First-principles data

formula & symmetry & theory & result \\
\hline
CrTiGeO6 & P42nm & r2SCAN+U & Cr 3d orbital occupancy per atom 3.9; normalized first moment of the occupied Cr 3d projected density of states about the VBM -3.10 eV; Ti 3d orbital occupancy per atom 1.8; normalized first moment of the occupied Ti 3d projected density of states about the VBM -3.76 eV; Ge 4s orbital occupancy per atom 0.6; normalized first moment of the occupied Ge 4s projected density of states about the VBM -8.08 eV \\
Rb2CaCeS4 & P2/m & r2SCAN+rVV10 & electron effective mass along the b axis 12 mₑ \\
monoclinic BaLa$_2$Se$_4$Sr & P2/m & r2SCAN+rVV10 & Sr quadrupolar coupling constant C$_Q$ (absolute value) 7.62 MHz; position of the highest-frequency peak in the strontium NQR spectrum 1.24 MHz \\
tetragonal Ag$_3$Cu$_2$F$_7$ & I4/mmm & hybrid DFT (HSE06) & calculated E$_g$^dir 3.60 eV \\
tetragonal As$_2$CuGa$_3$Te$_2$ & P$\bar{4}$m2 & r2SCAN+rVV10 & Cu 3d orbital occupancy per atom 9.8; normalized first moment of the occupied Cu 3d projected density of states about the VBM -2.46 eV; Ga 4s orbital occupancy per atom 1.1; normalized first moment of the occupied Ga 4s projected density of states about the VBM -7.60 eV; Ga 4p orbital occupancy per atom 1.9; As 4s orbital occupancy per atom 1.5 \\
monoclinic BF$_5$Ni & C2/c & r2SCAN+U & mean Bader charge on nickel atoms 1.55 e; mean Bader charge on boron atoms 2.53 e; mean Bader charge on fluorine atoms -0.82 e \\
monoclinic CsGeORbSSe & C2/m & r2SCAN+rVV10 & Ge 4p orbital occupancy per atom 1.6; normalized first moment of the occupied Ge 4p projected density of states about the VBM -4.58 eV; O 2p orbital occupancy per atom 5.0; normalized first moment of the occupied O 2p projected density of states about the VBM -3.12 eV; Se 4p orbital occupancy per atom 4.9; normalized first moment of the occupied Se 4p projected density of states about the VBM -0.80 eV \\
Tl2HgF8 & C2/m & DFT (r2SCAN) & hole effective mass at 3° from the normal to the bc plane 1.7 mₑ; hole eff. mass (b direction) 3.0 mₑ; m$_h$ at 3° to [001] 8.6 mₑ \\